aluminum arsenide (No. 216), intrinsic SF on (111), 2% biaxial compressive strain in the plane / HSE06 on r²SCAN geometries (remark: not checked against measurements) / fault energy per unit area: 14.8 mJ/m²
AlCl on Mo(111), periodic surface cell of 1.2 square nanometres / optB88-vdW//rev-vdW-DF2 (remark: not checked against measurements; at best metastable in rev-vdW-DF2) / coverage-averaged adsorption energy at 0.8/nm², per adsorbate, negative when stable: -3.40 eV
PF5 adsorbed on hydroxylated α-Al2O3(0001), with 15.3 bridging OH per nm², coverage 0.73 per nm², intact / r²SCAN+rVV10 (remark: at best metastable, as a reacted form is lower in r2SCAN+rVV10; a bond of the surface opens) / surface deformation energy: 1.26 eV / E$_{def}$(adsorbate): 1.76 eV / interaction energy (E$_{int}$) of the distorted fragments, adsorbate and surface: -4.29 eV / nonlocal dispersion contribution to the adsorption energy: -0.31 eV / ΔZPVE upon adsorption: 0.03 eV / highest harmonic vibrational frequency of the adsorbate: 861 cm^-1
ordered Hf$_{0.5}$Zr$_{0.5}$O$_2$ (No. 7), Al$_\text{Zr}$–Si$_\text{Hf}$ center, polar orthorhombic phase, Hf and Zr in alternate (001) planes, charge -1, atom: Si with 5 O at 1.72 to 1.87 Å, part of the defect / r²SCAN ΔSCF (remark: such values missed their lab check; the frozen core may make Si's shifts 10 to 20% too large) / Si 2p BE shift referenced to the silicon-on-hafnium defect with charge 0: -0.22 eV / initial-state term of ΔE$_B$(Si 2p) (reference: Si on the Hf site, defect charge 0): 0.05 eV / final-state relaxation contribution to the Si 2p BE shift (reference: Si on the Hf sublattice at charge 0): -0.27 eV
B2 NiAl (Pm-3m), Au on Ni's site / RPBE (remark: not checked against measurements) / defect relaxation volume: 9.0 Å^3 / biaxial strain coefficient of the formation energy, (001) plane, tensile strain positive: -58 meV/% / slope of defect formation energy vs. axial tensile strain, uniaxial stress in the [100] direction: -18 meV/%
gaseous Pt(MeCp)(CH3)3, 10 Pa in 100 Pa of N2 / unimolecular rate theory on CCSD(T)//PBE0-D3(BJ) (remark: the same calculation in ωB97M-V missed its lab check on main-group rates; faster routes may be missing) / log10 of an upper bound on the summed rates of all one-step unimolecular decomposition channels in s⁻¹ at 100 °C: -12.7 / log10 of an upper bound on the summed rates of all one-step unimolecular decomposition channels in s⁻¹ at 200 °C: -6.0 / log10 of an upper bound on the summed rates of all one-step unimolecular decomposition channels in s⁻¹ at 300 °C: -1.7 / log10 of an upper bound on the summed rates of all one-step unimolecular decomposition channels in s⁻¹ at 400 °C: 1.4 / conservative (lower-bound) decomposition temperature, total one-step unimolecular rate of 0.01 s⁻¹: 290 °C
otherwise H-covered Si(001)-2×1, reaction Ge2H6(g) → GeH3* + GeH3* (dissociative adsorption) at neighbouring atoms of two dimers in one row (bare Si and bare Si), 2.36 nm² cell / r²SCAN+rVV10 / zero-point vibrational contribution to the activation energy out of the adsorbed precursor state: -0.01 eV / zero-point vibrational contribution to the energy of the activated complex, relative to the separated reactants: 0.00 eV / zero-point energy correction to the adsorption energy before reaction: 0.01 eV / zero-point energy correction to the reaction energy from the separated reactants to the product: 0.04 eV
Al$_5$Mo (No. 167), Mo_Al antisite paired with an Al interstitial, lowest-energy structure identified / r²SCAN + dilute-defect thermodynamics with r²SCAN vibrations (remark: not checked against measurements) / log10 of the equilibrium defect site fraction (per lattice site) at 400 °C, on-stoichiometry: -43.6 / log10 of the equilibrium defect concentration per lattice site at 400 °C with 0.2 at.% excess Al: -47.4 / log10 of the equilibrium defect concentration per lattice site at 400 °C with 0.2 at.% excess Mo: -32.4
otherwise hydrogen-terminated Si(001) 2x1 surface, reaction SiCl2(g) → SiCl2* (addition to dangling bonds; the Si atom bridges the two sites) at the two atoms of one dimer (bare Ge and bare Ge), 2.36 nm² simulation cell / HSE06-D3(BJ)//r²SCAN+rVV10 (remark: not checked against measurements) / product energy referenced to the separated reactants: -2.50 eV
perovskite SrTiO$_3$ with 2 substitutional Ta_Ti and 1 V_Sr in 8 formula units, most favorable arrangement found, cell and ions relaxed, space group P2, referred to pseudo-cubic axes a ≤ b ≤ c / PBEsol (remark: the same calculation in PBEsol on the r2SCAN+rVV10 structure missed its lab check) / ε$_∞$,aa: 5.92 / ε$_∞$ (E ∥ b): 5.99 / ε$_∞$ along c: 5.68
gas-phase reaction AlF3(py) → AlF3 + pyridine, py: pyridine / a collision-limit estimate on ωB97M(2)//PBE0-D3(BJ) (remark: not checked against measurements) / upper-limit estimate of log10(k$_∞$ / s⁻¹) at T = 200 °C: -1.9 / upper-limit estimate of log10(k$_∞$ / s⁻¹) at T = 300 °C: 1.5 / upper-limit estimate of log10(k$_∞$ / s⁻¹) at T = 400 °C: 3.9
single gas-phase pair of neutral Nb and Pt atoms, head-on impact, CM-frame energies, lowest electronic state obtained / scalar-relativistic PBE0 (remark: not checked against measurements) / internuclear separation at closest approach for E = 300 eV: 0.956 Å / internuclear separation at closest approach for E = 1000 eV: 0.724 Å / internuclear separation at closest approach for E = 3000 eV: 0.530 Å